DFT results

According to DFT-PBEsol, IrNi5 [Amm2] has a magnetic moment of 0.59 Bohr magnetons per atom.

At the EV93 level, a (001) film of Ba2CuP2O8 (about 13 Å thick, with S for the outermost O) shows a magnetic moment of 0.08 Bohr magnetons per atom.

At the rVV10 level, a free-standing 2D crystal of Ti2ZrMoSe8 [C2/m] (layer count 2) shows a magnetic moment of 0.14 Bohr magnetons per atom.

According to PBEsol+U+SOC, NdCuAl3 [I4mm] has a magnetic moment of 0.61 Bohr magnetons per atom.

At the DFT-r2SCAN level, Li5RuO4 [C2/m] shows a magnetic moment of 0.30 Bohr magnetons per atom.

According to DFT-r2SCAN, the (11-20) facet of Co2Ni7 [P-31m] (6.4-Å-thick slab) has a magnetic moment of 1.05 Bohr magnetons per atom.

According to r2SCAN+rVV10, the (11-20) facet of BaCoF6 [R-3m] (7.3-Å-thick slab) has a magnetic moment of 0.62 Bohr magnetons per atom.

According to DFT-r2SCAN, MnBe3Se4 [P-43m] (remark: not the ground state) has a magnetic moment of 0.62 Bohr magnetons per atom.

At the DFT-r2SCAN level, CrGaSe3 [Cmc21] shows a magnetic moment of 0.60 Bohr magnetons per atom.

At the HISS level, the (110) surface of triclinic CuWO4 [P-1] (3.4 Å film) (remark: not the ground state) shows a magnetic moment of 0.17 Bohr magnetons per atom.

At the DFT-HSE06 level, the (100) facet of MnPtCu2 [I4/mmm] (3.7-Å-thick slab) shows a magnetic moment of 1.28 Bohr magnetons per atom.

At the MVS level, a (100) slab of VCo4Ga3 (around 8 Å thick, {110} surface in the parent cubic setting) (remark: doubtful) shows a magnetic moment of 0.24 Bohr magnetons per atom.

According to DFT-r2SCAN, a (100) slab of HfTiV2O8 (≈10-Å-thick layer, indices in the ordered crystal's lattice basis) has a magnetic moment of 0.17 Bohr magnetons per atom.

At the HISS level, Ni4ZnO5 [C2/m] (remark: not the ground state) shows a magnetic moment of 0.80 Bohr magnetons per atom.

According to N12, Cu4CrFeSn2S8 [I-4m2] has a magnetic moment of 0.46 Bohr magnetons per atom.

According to DFT-PBEsol, CoNiCu [P4mm] has a magnetic moment of 0.73 Bohr magnetons per atom.

At the MGGAC level, the (0001) facet of CrRu3 [P63/mmc] (6.3-Å-thick slab) (remark: doubtful) shows a magnetic moment of 0.29 Bohr magnetons per atom.

According to optPBE-vdW, MnAlSi [P4/nmm] has a magnetic moment of 0.53 Bohr magnetons per atom.

At the optPBE-vdW level, FePt4Pd4 [I4/mmm] shows a magnetic moment of 0.62 Bohr magnetons per atom.

At the DFT-r2SCAN level, the (100) facet of Mn3B4 [Immm] (7.3-Å-thick slab) shows a magnetic moment of 1.20 Bohr magnetons per atom.

At the DFT-r2SCAN level, a (110) film of MnAu8Cu2 (about 8 Å thick (on the ordered crystal's own axes), with Ag for the outermost Au) shows a magnetic moment of 0.41 Bohr magnetons per atom.

According to DFT (LDA), Hf2Ti2CrN4 [Cm] has a magnetic moment of 0.05 Bohr magnetons per atom.

At the DFT-HSE06 level, the (101) facet of Mn2Co4Ga2C [I4/mmm] (4.2-Å-thick slab) shows a magnetic moment of 1.54 Bohr magnetons per atom.

According to DFT-PBEsol, the (001) facet of Ti4MnSe8 [F-43m] (5.2-Å-thick slab) has a magnetic moment of 0.52 Bohr magnetons per atom.

At the DFT-r2SCAN level, NaMgCuF6 [P312] shows a magnetic moment of 0.22 Bohr magnetons per atom.

At the HSE06+D3(BJ) level, V2Mo2S4TeSe3 [Pm] shows a magnetic moment of 0.17 Bohr magnetons per atom.

At the DFT-r2SCAN level, the (110) facet of MgNbCo2 [P4/mmm] (8.6-Å-thick slab) shows a magnetic moment of 0.34 Bohr magnetons per atom.

At the DFT-PBEsol level, the (110) surface of CoNiSi [Pnma] (7.3 Å film) shows a magnetic moment of 0.10 Bohr magnetons per atom.

According to DFT-r2SCAN, FeCd6 [Cmcm] has a magnetic moment of 0.35 Bohr magnetons per atom.

At the DFT-PBEsol level, a (100) film of Fe3Ir8 (about 8 Å thick ({510} on the underlying cubic axes), with Co for the outermost Ir) shows a magnetic moment of 0.85 Bohr magnetons per atom.

At the MS-PBEl level, the (10-11) surface of TaNb6Co6 [R-3m] (4.2 Å film) shows a magnetic moment of 0.41 Bohr magnetons per atom.

At the DFT-HSE06 level, RbHoS2 [R-3m] (remark: not the ground state) shows a magnetic moment of 1.00 Bohr magnetons per atom.